crystal; symmetry; theory; calculated bandgap energy [eV]; measured
YAsOSe2; P2_1/m; GW (G₀W₀@r2SCAN); 0.56; -
cooperite (PtS); -; HSE06+D3; 1.67; optical gap 0.8 eV (298 K)
AsTeI; P3m1; G0W0 with spin-orbit coupling; 1.10; -
PbF4; I4/mmm; PBE; 2.04; -
ilmenite NaBiO3; R-3; PBE; 1.15; band gap 2.6 eV
Li2ZnO2; P3_221; HSE06; 4.28; -
Li3CuCl4; I-42m; HSE06; 4.67; -
TlAgHgO2; C2/c; HSE06; 2.49; -
Rb2CrBrCl3; Aea2; r2SCAN+U+rVV10; 1.28; -
Sc6MgZnN2; Fm-3m; r2SCAN; 0.00; -
LaNiMn2O6; Immm; r2SCAN; 0.00; -
BiCuSe2; R-3m; r2SCAN+rVV10; 0.00; -
Y2GeTe4; R-3m; HSE06; 1.59; -
Li2NpN2; P-3m1; r2SCAN; 0.66; -
Pb2ZnTiO5; P4mm; HSE06; 1.90; -
K4SeS2; R-3m; r2SCAN+rVV10; 2.01; -